Computed values

According to r2SCAN+rVV10, the reaction CCTBA → CO* + C11H10Co2O5* (dissociative adsorption) on bare α-Al2O3(0001) (1.37 nm² cell) has a bond distance of the new Co-O bond in the product state of 2.10 Å and a bond distance of the new C-Al bond in the product state of 2.23 Å.

According to PBE0-D3(BJ)/SMD//B3LYP-D4 with no outer waters, the aqueous conversion of [Zn(NH3)(H2O)5]²⁺ (octahedral, singlet) to [Zn(NH3)(H2O)4]²⁺ (trigonal bipyramidal, singlet) (equation balanced using liquid H2O) (remark: not checked against measurements) has a ΔG°(25 °C) of 5.0 kJ/mol.

At the PBE0-D3(BJ) level, the gas-phase reaction BiH2(NEt2) → BiH + HNEt2 (remark: not checked against measurements; the products need a change of spin) shows a ΔH‡ (298 K), one step of 122.8 kJ/mol and an activation entropy ΔS‡ at T = 298 K and p = 1 bar for a single step of -1 J/(mol K).

According to r2SCAN+rVV10, the reaction Si(nPr)Cl3 → Si(nPr)Cl2* + Cl* (Si(nPr)Cl3 = trichloro(propyl)silane) on clean Cu(111) surface (0.88 nm² periodic slab model) has a qB(reacting Cu, TS) from Bader charge analysis of -0.07 e, a qB(reacting Si, TS) from Bader charge analysis of 2.58 e and a qB(reacting Cl, TS) from Bader charge analysis of -0.70 e.

According to r2SCAN+rVV10, CoCp(CO)2 adsorbed on dried amorphous SiO2, with strained, exposed Si and 1.4 free OH per nm² (non-dissociative adsorption, θ = 0.69 nm⁻²) (remark: one small patch, and a learned potential made the glass; the surface is metastable, as it has a lower form; at best metastable, as a reacted form is lower in r2SCAN+rVV10) has a surface distortion energy of 0.89 eV, a ΔE_def of the adsorbate of 0.14 eV, an interaction energy of the strained adsorbate and surface in the distortion/interaction analysis of -1.88 eV and a nonlocal dispersion contribution to the adsorption energy of -0.47 eV.

At the HISS level, a gallium dopant on a hafnium site in ordered Hf₀.₅Zr₀.₅O₂ (space group Pc, monoclinic) (overall spin moment 1 μB when the defect charge is 0, 0 μB when it is -1) (remark: the same atoms are lower as another defect; such values missed their lab check) shows a ΔE_rel at q = 0, initial geometry q = -1 of 1.48 eV, a Huang–Rhys factor in charge state 0, starting from the geometry of charge state -1 of 44, an effective vibrational quantum ħΩ at charge 0 along the generalized coordinate Q between charge states 0 and -1 of 29 meV, a ΔE_rel at q = -1, initial geometry q = 0 of 1.55 eV, a Huang–Rhys factor in charge state -1, starting from the geometry of charge state 0 of 43 and an effective vibrational quantum ħΩ at charge -1 along the generalized coordinate Q between charge states 0 and -1 of 32 meV.

At the r2SCAN-D4/SMD//B3LYP-D4 level, the wet-etch step in which aqueous F⁻ together with NH₄⁺ breaks the Si-O bond of Si(OSiH₃)F₂-OSiH₃ (cluster model for SiO₂) (microsolvated by 3 additional H2O, c(preassociated etchant) = 1 mol/L, associative path) (remark: this method missed its lab check) shows a Gibbs free energy barrier at 25 °C (largest rise from the reactants or any preceding minimum) of 35.5 kJ/mol and a log10 of the reaction rate per bond in 1/s from the Eyring equation at 25 °C with the preassociated etchant complex at 1 M of 6.6.

According to RPBE//rev-vdW-DF2, SiHOC(CH₃)(CHC(CH₃)(O))* → acac* + SiH* on Ir(211) (acac: acetylacetonate) has an activation barrier relative to the adsorbed reactant of 0.51 eV.

According to binary-encounter-Bethe (BEB) theory on Hartree-Fock orbitals with an ωB97M-V threshold, gaseous Co(PF3)2 (name: bis(trifluorophosphine)cobalt) (remark: not checked against measurements; its ionization threshold is unsure; Hartree-Fock's electronic state may differ from DFT's) has a maximum total EI cross section of 12.9 Å² and an electron kinetic energy at the ionisation cross-section peak (E_peak) of 114 eV.

According to ωB97M-V/SMD//B3LYP-D4, the oxidative reaction of CH3C(O)OOH with the Ge–Ge linkage of GeH₂(OH)–GeH₃ (a molecular model of germanium) in aqueous medium (3 additional explicit water molecules, 1 M etchant, stepwise oxidation) (remark: this method missed its lab check) has an electronic complexation energy (reactant complex minus separated reactants) of -35.4 kJ/mol, a ΔE_elec of TS1 (Ge–O formation, 4 H transfers) vs. separated reactants of 25.9 kJ/mol, an electronic energy of the intermediate (IM, adduct) relative to the separated-reactant asymptote of -36.2 kJ/mol and an electronic energy of the exit-channel complex relative to the separated-reactant asymptote of -422.2 kJ/mol.

According to rev-vdW-DF2, the activated complex for nitrogen diffusion into the (101̄0) face of ruthenium (nitrogen coverage 1.4 nm⁻², connecting the most favorable sites on the surface and at most 2.15 Å beneath it) has a frequency ν of the softer of the two N vibrations perpendicular to the diffusion path, host held fixed of 474 1/cm and a ν⊥(N) (higher of two modes perpendicular to the path, fixed host) of 752 1/cm.

At the PBE0-D3(BJ) level, the gas-phase reaction Sn(NMe2)3(OiPr) → Sn(NMe2)3 + OiPr (remark: not checked against measurements) shows a bond dissociation enthalpy at 298 K of 288.7 kJ/mol and a ΔS_rxn at 298 K and 1 bar of 189 J/(mol K).

According to r2SCAN+rVV10, the reaction MoOCl4 → MoOCl3* + Cl* on clean TiN(100) surface (1.16 nm² periodic slab model) (remark: other bonds change too) has a qB(reacting Ti, TS) from Bader charge analysis of 1.79 e, a qB(reacting Mo, TS) from Bader charge analysis of 1.56 e and a qB(reacting Cl, TS) from Bader charge analysis of -0.68 e.

According to HSE06 on r2SCAN geometries, a Ga atom (neighbours O at 1.81, 1.91 and 1.96 Å; nearest metal Zn at 3.05 Å; 1.8 Å from the defect) with the most spin in its sphere at an O vacancy (charge +1; the missing O was bonded to 2 Ga and 1 Zn; nearest metals Ga at 1.8 Å, Zn at 2.0 Å, Ga at 2.6 Å, Ga at 3.0 Å and Zn at 3.5 Å) in amorphous phase of InGaZnO₄ (3 K/ps quench) (remark: a learned potential made the glass; this form is never the stable one in HSE06) has an integrated s spin density within the atom's PAW sphere of 0.141 electrons, a l = 1 projected spin population in the atom's PAW augmentation sphere of 0.118 electrons and a spin-up minus spin-down d occupation in the atom's PAW sphere of 0.005 electrons.

At the LAK ΔSCF on r2SCAN geometries level, a Zn atom (neighbours O at 1.93, 1.99, 2.14 and 2.36 Å; H at 1.77 Å; nearest metal Zn at 2.88 Å; 1.77 Å from the defect) at an O vacancy holding one H (charge +1; as H on metal; the missing O was bonded to 2 In and 1 Zn; nearest metals Zn at 1.8 Å, In at 2.0 Å, In at 2.3 Å, In at 3.3 Å and Zn at 3.5 Å) in amorphous multicomponent oxide with In, Ga and Zn cations in a mole ratio of 2:1:3 (remark: not checked against measurements; a learned potential made the glass; without the cell's charged background, about 0.2 eV higher per unit of positive charge) shows a zinc 2p core-level binding energy minus its mean value in the film without defects of 0.32 eV.

According to CCSD(T)//ωB97X-D3(BJ), the gas-phase dissociative ionization e⁻ + GeF3Br → GeF3 + Br⁺ + 2 e⁻ (remark: not checked against measurements) has a minimum energy thermochemically required for the reaction at 0 K of 15.14 eV.

According to ωB97M-V//ωB97X-D3(BJ), gaseous ScCl2(C2H4) (name: dichloro(ethylene)scandium) (remark: not checked against measurements) has an electron affinity (adiabatic) of 1.98 eV.

At the r2SCAN+rVV10//rev-vdW-DF2 level, O–P bond scission of PO* to O* + P* over the Si termination of NbSi₂(101̄2) (remark: not checked against measurements; the surface itself rearranges) shows a reaction energy for separately adsorbed reactants and products of -1.72 eV.

According to B2GP-PLYP-D3(BJ)//ωB97X-D3(BJ), the gas-phase dissociative ionization e⁻ + AlCl(NEt2) → AlCl + NEt2⁺ (rearranged) + 2 e⁻ (remark: not checked against measurements) has a minimum energy thermochemically required for the reaction at 0 K of 6.98 eV.

At the PBEsol + dilute-defect thermodynamics level, VAl₃ (space group I4/mmm, tetragonal) (V-rich by 0.2 at.%, D0_22 phase) (remark: the same calculation in r2SCAN missed its lab check on diffusion in compounds; a lower path may exist; uses lower magnetic states in which it wasn't relaxed) shows an in-plane (⟂ c) effective diffusion activation energy at 300 °C, divacancy mechanism, including formation and migration terms of 5.60 eV.

According to scalar-relativistic Hartree-Fock, the He–Mn pair (neutral atoms, isolated) (lowest-lying state found, measured from the free-atom dissociation limit) (remark: not checked against measurements) has a V(r = 2 Å) of 0.911 eV, a V(r = 2.2 Å) of 0.623 eV, a V(r = 2.4 Å) of 0.424 eV, a V(r = 2.6 Å) of 0.285 eV, a V(r = 2.8 Å) of 0.190 eV and a V(r = 3 Å) of 0.125 eV.

At the r2SCAN+rVV10 level, the fluorinated (0001) face of wurtzite-phase ZnO carrying 5.6 bridging fluorine atoms per square nanometer, after adsorbing 1.8 molecules of HF per square nanometer (in-plane supercell area: 1.08 nm2) (remark: a rebuilt layer, which a real surface needn't reach; the polar slab has an unscreened field) shows a vacuum level offset between the modified and unmodified surfaces (modified minus unmodified), referenced to the bulk-like region of the slab of -0.46 eV.

According to RPBE on rescaled r2SCAN geometries, oxygen trapped by the aluminum vacancy in AlCo (space group Pm3̄m, cubic) (remark: not checked against measurements; run without spin, though r2SCAN would give the crystal moments; run without spin, though it lies lower with spin) has a log10 of the vacancy concentration per host atom required to trap 50% of the O at 100 °C of -25.2, a log10 of the vacancy concentration per host atom required to trap 50% of the O at 400 °C of -14.3 and a log10 of the vacancy concentration per host atom required to trap 50% of the O at 800 °C of -9.3.

According to HSE06 on r2SCAN geometries, an In atom (neighbours O at 2.11, 2.12 and 2.18 Å; nearest metal Zn at 2.85 Å; 1.72 Å from the defect) with the most spin in its sphere at an O vacancy holding one H (charge 0; as H on metal; the missing O was bonded to 1 In and 2 Zn; nearest metals In at 1.7 Å, Zn at 2.2 Å, Zn at 2.5 Å, Zn at 2.6 Å and Zn at 3.1 Å) in amorphous In-Zn mixed oxide with a molar In-to-Zn ratio of 1:5 (remark: a learned potential made the glass; this form is never the stable one in HSE06) has an integrated s spin density within the atom's PAW sphere of 0.165 electrons, a l = 1 projected spin population in the atom's PAW augmentation sphere of 0.101 electrons and a spin-up minus spin-down d occupation in the atom's PAW sphere of 0.003 electrons.